Simulation summary

Ca₃Al (Fm3̄m) by revTPSS -> density of states within about 0.2 eV of the Fermi level 0.716 states/eV per atom, mean Fermi velocity 3.981 10⁵ m/s
Sr2NbTiO6 (P4/mmm), at 6 GPa by DFT-PBEsol -> density of states within about 0.2 eV of the Fermi level 0.181 states/eV per atom
BaAl₂ (Fd3̄m) by rev-vdW-DF2 -> density of states within about 0.2 eV of the Fermi level 0.573 states/eV per atom, shear modulus (Hill average) 30.37 GPa, Young's modulus (Hill average) 73.65 GPa, elastic constant C11 82.05 GPa, elastic constant C12 23.01 GPa, elastic constant C44 30.95 GPa
MnP-type PdSi (Pnma), under an applied pressure of 1.5 GPa by WC (remark: doubtful: the k-mesh, or the interpolation on it, may be too coarse) -> density of states within about 0.2 eV of the Fermi level 0.273 states/eV per atom
ordered ZrSe₀.₅Te₁.₅ (P3m1) by DFT (LDA) (remark: doubtful) -> density of states within about 0.2 eV of the Fermi level 0.338 states/eV per atom
W2O5 (Cmmm), +1% biaxial strain in the (001) plane, other dimensions held by rev-vdW-DF2 -> density of states within about 0.2 eV of the Fermi level 0.273 states/eV per atom, energy relative to the unstrained cell 3.925 meV/atom, mean in-plane stress, positive in tension 5.072 GPa
GePb₃C₃Sn (Pm), ε_biax = +2% in the (100) plane, all other strains zero by LAK -> density of states within about 0.2 eV of the Fermi level 0.160 states/eV per atom
L10 AuCu, under an applied pressure of 6 GPa by DFT (LDA) -> density of states within about 0.2 eV of the Fermi level 0.309 states/eV per atom, mean Fermi velocity 10.76 10⁵ m/s, Drude plasma energy (mean over directions) 8.250 eV, Drude plasma energy (in the basal plane) 8.236 eV, Drude plasma energy (along c) 8.276 eV, resistivity times mean free path, ρλ (mean over directions) 8.274 10⁻¹⁶ Ω m²
TaAg (P4/nmm), [110]–[001] shear strain: +1.5% by DFT-PBEsol -> density of states within about 0.2 eV of the Fermi level 0.811 states/eV per atom, mean Fermi velocity 4.156 10⁵ m/s, energy relative to the unstrained cell 1.077 meV/atom, shear stress 1.324 GPa
fcc Cu by DFT-PBEsol -> density of states within about 0.2 eV of the Fermi level 0.296 states/eV per atom, mean Fermi velocity 10.98 10⁵ m/s, melting point 1398 K [experiment: melting point = 1083 °C, or 1356 K (ccp)]
TaV₂CN₂ (P3m1), same cell size and shape as TaNb₂CN₂ by DFT-PBE -> density of states within about 0.2 eV of the Fermi level 0.651 states/eV per atom, spin polarisation near the Fermi level -5.69 %, largest spin moment on one atom 0.125 μB
SnGe₂C (R3m) by DFT-PBEsol -> density of states within about 0.2 eV of the Fermi level 0.083 states/eV per atom